Simulation summary

| formula | symmetry | system | functional | remark | result |
|---|---|---|---|---|---|
| Al (aluminium) | Fm3̄m | vacancy-trapped argon, argon with 12 Al in its first coordination shell | PBEsol on rescaled r2SCAN geometries | not checked against measurements; the small cell strains the interstitial, raising its energy | binding energy of interstitial argon to the vacancy excluding ZPE (positive for attraction) 3.36 eV; Ar–vacancy binding energy (relative to interstitial Ar, positive for attraction, with r2SCAN ZPE correction) 3.36 eV |
| baddeleyite-type hafnium(IV) oxide | - | complex formed by barium substituting for hafnium and fluorine substituting for oxygen, O site with 3 Hf ligands, mean bond length 2.08 Å, net spin moment 1 μB when the charge is -2 and 0 μB when it is -3 | DFT-r2SCAN | it has rearranged away from the named sites; one charge is never the lowest (negative U); one charge would lose its carrier to a band; the host also self-traps holes; such energies were too low in their lab check | Eem^vert (h⁺ capture, initial q = -3) 3.91 eV |
| SiCl₄ adsorbed on Si-terminated TaSi₂(101̄2) with 11.8 × 10¹⁴ atoms/cm² of predeposited Si | - | in-plane cell area 1.53 nm² | optB88-vdW//rev-vdW-DF2 | the same calculation in rev-vdW-DF2 missed its lab check on clean surfaces | surface binding energy of the adsorbate, Eb (negative if bound) -0.61 eV; change in E_ads with respect to the pristine surface (positive = less strongly bound) -0.09 eV |
| ZnInGaO₄ (IGZO) | R3m | aluminum substituting for indium, ordered host, 1×10²⁰ defects per cm³ in charge state 0 | PBEsol (partly with r2SCAN force constants) + T-matrix and Boltzmann transport | the same calculation in r2SCAN missed its lab check; the real, disordered material conducts heat much less well | average inverse relaxation time for phonon-defect scattering at 3 THz (mass term only) 11 ns⁻¹ |
| SiO₂(101) surface (α-cristobalite) bearing 4.9 OH/nm² as single silanols | - | reaction O-BiCl2* + Sb(SiMe3)3 → O-BiCl(Sb(SiMe3)2)* + SiMe3Cl (ligand swap with a co-reactant; following O-H* + BiCl3 → O-BiCl2* + HCl; the grafted Bi is bonded to one O of the surface), A = 1.63 nm² per surface cell | HSE06-D3(BJ)//r2SCAN+rVV10 | not checked against measurements | reactant adsorption energy (negative if bound) -1.41 eV; energy of the separated products relative to the separated reactants -1.10 eV; reaction energy to the adsorbed product state, referenced to the separated reactants, before desorption -1.43 eV; desorption energy E_des (gaseous product) 0.34 eV |
| N2 adsorbed on Rh(111) precovered with 9.9 CO per nm² | - | 1.01 nm² cell | optB88-vdW//rev-vdW-DF2 | the same calculation in rev-vdW-DF2 missed its lab check on clean surfaces | surface binding energy of the adsorbate, Eb (negative if bound) -0.41 eV; change in E_ads with respect to the pristine surface (positive = less strongly bound) 0.22 eV |
| am-In₂O₃ | - | O atom (bonded to 4 In at 2.11 to 2.30 Å), melt-quench model no. 5, without defects | DFT-r2SCAN | such values missed their lab check; a learned potential made the glass | nuclear quadrupole coupling constant C_Q of ¹⁷O 2.17 MHz; quadrupole asymmetry parameter η 0.69 |
| substitutional In on the Ta site 0.6 Å below the N-terminated ε-TaN(101̄1) surface | - | optimized geometry has In off its nominal site | rev-vdW-DF2 | - | perpendicular height of indium measured from the outermost atoms of the clean surface 0.49 angstrom; shift of In from its lattice site 1.11 angstrom; In–N nearest-neighbour distance 2.30 angstrom; atoms-in-molecules (AIM) charge of indium 0.59 e; maximum atomic displacement d_max in the host 0.17 angstrom |
| scission of the Si-N bond of Si(OH)₃-NHSiH₃ (a Si3N4 model cluster) by OH⁻ in aqueous solution | - | 4 additional explicit water molecules, 1 M etchant, associative mechanism | r2SCAN-D4/SMD//B3LYP-D4 | this method missed its lab check; ωB97M-V's Si-N barriers are far below those from measured etch rates | free energy of activation ΔG_act (25 °C, max. rise from reactants or any prior minimum) 59.4 kJ/mol; log10 of the reaction rate per bond in 1/s from the Eyring equation at 25 °C with 1 M etchant 2.4 |
| calcium-doped wurtzite ZnO (25% of cation sites) | - | (0001) film, -3% biaxial strain, Zn₃₆Ca₁₂O₄₈ SQS cell, homogeneous polarization switching via the h-BN-like structure | r2SCAN+rVV10 | this method missed its lab check; real films switch at far lower fields | Ec,int from the path's maximum slope, forward direction 32.4 MV/cm; intrinsic Ec from the steepest slope of the path (backward) 33.5 MV/cm |
| V₂AlC (vanadium aluminium carbide) | P6₃/mmc | vacancy-mediated lithium diffusion, on the Al sublattice, in a pair with one Al vacancy | PBEsol on r2SCAN geometries | the same calculation in r2SCAN missed its lab check; diffusion in real samples may be far faster | activation energy of diffusion with equilibrium vacancies, referenced to bulk Al 3.90 eV |
| the reaction Ti(CH3)2Cp2* → Ti(cyclo[CCHCHCHCH])(CH3)2(Cp)* + H* on Si-terminated C54-TiSi2(111) precovered with 7.7 CH3 per nm² | - | 1.82 nm² cell | harmonic transition-state theory on optB88-vdW//rev-vdW-DF2 | the same calculation in rev-vdW-DF2 missed its lab check on clean surfaces' barriers; the surface itself rearranges; may be too fast, as any rise to the separated fragments isn't counted | log10 of the forward rate constant in s⁻¹ at 200 °C -16.5; log10 of the forward rate constant in s⁻¹ at 300 °C -11.5; log10 of the forward rate constant in s⁻¹ at 400 °C -7.9; log10 of the unblocked reaction probability per gas-surface encounter at 300 °C (no blocking by the layer) -22.2 |
| rhombohedral barium metatitanate | - | palladium substituting for titanium | r2SCAN with HSE06 band edges | less sure for a partly filled d or f shell; the host's gap is unsure | (+/0) CTL above the VBM 0.69 eV; (+/0) CTL below the CBM 3.27 eV |
| amorphous In-Zn mixed oxide with a molar In-to-Zn ratio of 5:1 | - | In atom (neighbours O at 2.11, 2.15, 2.15 and 2.27 Å; H at 1.83 Å; nearest metal Zn at 3.12 Å; 1.83 Å from the defect) at an O vacancy holding one H (charge +1; as H on metal; the missing O was bonded to 3 In; nearest metals In at 2.0 Å, In at 2.3 Å, In at 2.3 Å, Zn at 3.0 Å and In at 3.4 Å) | LAK on r2SCAN geometries | such values missed their lab check, which had only other elements; a learned potential made the glass | quadrupole coupling constant C_Q of ¹¹⁵In -175 MHz; quadrupole asymmetry parameter η 0.69 |
| substitutional Cu on Al sites at the RhAl(110)/O-terminated α-quartz SiO₂(0001) coincidence interface | - | Γ = 1/1.25 atoms/nm², 10:6 interface supercell, twisted by 0°, SiO₂ lattice strained 0.9% and -1.1% | DFT-r2SCAN | not checked against measurements; an idealized interface, with no sites tried inside the SiO2; the partner has distorted | E_seg at the most stable segregation site, relative to a substitutional site in bulk RhAl (negative if bound) 0.76 eV |
| amorphous oxide with a metal composition of In:Ga:Zn = 1:4:1 | - | O atom (neighbours Ga at 1.84 Å (which has 4 O), Zn at 2.03 Å (4 O), In at 2.07 Å (5 O)), quenched, defect-free, sample ID 6, 1 eV broadening applied, energy calibrant: measured ZnO peak | LAK with a full core hole on r2SCAN geometries | not checked against measurements; a learned potential made the glass | O K-edge XANES peak height (absolute cross section, peak 1 of 3) 0.95 Mb; peak absorption cross section at the oxygen K edge (2nd peak out of 3) 0.81 Mb; O K-edge XAS peak height (absolute cross section, 3rd of 3 peaks) 0.76 Mb |